When BiPS (P1) is calculated with HSE06+D3(BJ) (remark: doubtful: the cells may differ in a second way, such as a distortion that only some of them made, so their differences needn't come from the stated change), the computed band gap is 1.0 eV.
We ran HSE06 on Pd2AuSn2 (P3m1) and found that its computed band gap is 0.0 eV.
When LiCuSc2Se4 (I-42m) is calculated with HSE06, the computed band gap is 2.6 eV.
When In2Bi2Se5 (indium bismuth selenide) (#164) is calculated with rVV10, the computed band gap is 0.0 eV.
We ran HSE06 on Pb2HgSeTe2 (#1) and found that its computed band gap is 1.0 eV.
When LaTeF (R-3m) is calculated with GW (G0W0@r²SCAN), the computed band gap is 1.8 eV.
When TlSe-type InGaTe2 (4 GPa) is calculated with WC, the computed band gap is 0.0 eV.
We ran sX-LDA on BeGa2SiN4 (#121) and found that its computed band gap is 4.4 eV.